[DFT (r2SCAN)] Hf3Co4Zn in R-3m: absorption cross section per unit volume of a small sphere in water from 400 to 700 nm = 11 μm²/μm³, absorption cross section per unit volume of a small sphere in water from 700 to 1350 nm = 6.2 μm²/μm³